compound & case & functional & remark & result \\
\hline
F-for-O substitution in amorphous In-Zn oxide with 2 In to every 1 Zn & site: O, original bonds: In 2.13/2.17/2.18/2.24 Å, Fermi level: CBM, reference states: ½F₂ and ½O₂ & DD-PBE0 & a learned potential made the glass; not checked against measurements; one site in one model; includes a lasting rearrangement of the glass & E_form, charge state -1 1.16 eV \\
F-for-O substitution in amorphous In-Zn oxide with 1 In to every 5 Zn & parent site O, CN = 3: Zn 1.98 Å, In 2.09 Å, In 2.10 Å, Fermi level: CBM, references: ½F₂, ½O₂ & r2SCAN & a learned potential made the glass; not checked against measurements; one site in one model; in a larger cell the conduction band may take its electrons; includes a lasting rearrangement of the glass & E_form, charge state -1 -0.39 eV \\
one added water molecule (whole or as two hydroxyls) in amorphous Ga-Zn oxide (Ga:Zn = 1:2) & at a site beside a void where it rests at charge 0 as two hydroxyls, with O bonded to Ga at 1.90 Å, Zn at 2.02 Å, Zn at 2.43 Å, and O bonded to Zn at 1.96 Å, Zn at 1.97 Å, Fermi level at the conduction band minimum, against water vapour & HSE06 (relaxed in HSE06) & a learned potential made the glass; not checked against measurements, and a related check on crystals missed; without dispersion; one site in one model & E_form, charge state 0 -0.53 eV \\
missing Ta atom in amorphous Ru₅₀Ta₅₀ & arithmetic mean over sites & RPBE on r2SCAN geometries & not checked against measurements; a learned potential made the glass; only 2 sites gave a value; sites were chosen for an easy hop of the host's atom & formation energy referenced to bulk Ta 2.71 eV \\
Ti(N(CH3)2)2Cl adsorbed on Si-terminated C54-TiSi2(111) & - & optB88-vdW//rev-vdW-DF2 & the same calculation in rev-vdW-DF2 missed its lab check; some starts fell apart, so it may be short-lived & E_f [Ti(s)/CH₄(g)/NH₃(g)/HCl(g)/H₂(g) references] -0.48 eV \\
HCO/Mo(110) & - & rev-vdW-DF2 & this method missed its lab check & formation energy E_f with respect to gaseous CH₄, H₂O and H₂ 0.19 eV \\
Co(CO)₃/Co(0001) & - & RPBE//rev-vdW-DF2 & the same calculation in rev-vdW-DF2 missed its lab check; a ligand is bound by another atom than usual & E_form using solid Co and CH₄, H₂O and H₂ gases as references 5.65 eV \\
Cp adsorbed on Si-terminated tetragonal MoSi2(112) & - & rev-vdW-DF2 & this method missed its lab check; the surface itself rearranges & E_f (vs. CH₄(g), H₂(g)) 4.96 eV \\
CH₂C(O)N/Cu(111) & - & RPBE//rev-vdW-DF2 & the same calculation in rev-vdW-DF2 missed its lab check & formation energy relative to CH₄(g), NH₃(g), H₂O(g) and H₂(g) 5.63 eV \\
chlorine incorporated in place of oxygen in an amorphous oxide of In, Ga and Zn in the atomic ratio 1:3:2 & at an O site with original bond lengths of 1.82 and 1.88 Å (Ga–O) and 1.94 Å (Zn–O), E_F at the CBM, relative to ½Cl₂ and ½O₂ & r2SCAN & a learned potential made the glass; not checked against measurements; one site in one model; the ion has left its site, so it's more like an interstitial near a neutral vacancy & E_form, charge state -1 2.98 eV \\
Ir(CH2CHCH2)(CO)2 adsorbed on Al/Ir-terminated IrAl(110) & - & r2SCAN+rVV10//rev-vdW-DF2 & the same calculation in rev-vdW-DF2 missed its lab check & E_form using solid Ir and CH₄, H₂O and H₂ gases as references 5.17 eV \\
O interstitial in 4:1:1 (In:Ga:Zn) amorphous In-Ga-Zn oxide & at a site where it rests at charge 0 as a peroxide ion, with O bonded to Ga at 1.89 Å, In at 2.26 Å, and O bonded to Zn at 1.98 Å, In at 2.21 Å, Ga at 2.21 Å, Fermi level at the conduction band minimum, against ½O2 & HSE06 & a learned potential made the glass; not checked against measurements, and a related check on crystals missed; one site in one model & E_form, charge state 0 1.23 eV \\
interstitial molecular N₂ in amorphous InGaZnO₄ quenched at 3 K/ps & E_F = E_CBM, with respect to N₂(g), site bordering a void, geometry at charge 0: N₂ molecule, both N atoms without metal bonds & HSE06 & a learned potential made the glass; not checked against measurements; without dispersion; one site in one model & E_form, charge state 0 1.66 eV \\
Cl-for-O substitution in amorphous In-Ga oxide with 3 In to every 1 Ga & on a threefold O site with In neighbors at 2.06, 2.07 and 2.10 Å in the pristine host, Fermi energy at the conduction band edge, with respect to ½Cl₂ and ½O₂ & r2SCAN & a learned potential made the glass; not checked against measurements; one site in one model & E_form, charge state +1 1.17 eV \\
Rh(acac)2 adsorbed on Rh(111) precovered with 15.9 Si per nm² & 1.57 nm² cell, acac: acetylacetonate & rev-vdW-DF2 & this method missed its lab check on clean surfaces & E_form using solid Rh and CH₄, H₂O and H₂ gases as references 8.20 eV \\
C(ads) on Ru(0001) with an existing CO coverage of 3.9 nm⁻² & supercell area of 1.02 nm² & RPBE//rev-vdW-DF2 & the same calculation in rev-vdW-DF2 missed its lab check on clean surfaces & E_f (vs. CH₄(g), H₂(g)) 1.70 eV; change in adsorption energy relative to the clean surface (positive = weaker binding) 0.24 eV \\